First-principles data

With HSE06 hybrid DFT, we obtain for Ba1 Pt1 Te1(11-20) in P6₃/mmc (6.9 Å thick film) an EA of 2.79 eV.
With r2SCAN meta-GGA, we obtain for the (010) surface of Mn2ZrWO8 in Cmmm (10.5 Å film) (remark: not the ground state) an EA of 5.67 eV.